DFT results

Q: What does PET-OMat-S (machine-learned potential) give for Mo₃Rh (P-6m2) (remark: without LO-TO splitting)?
A: The top zone-centre optical mode is 223 cm-1.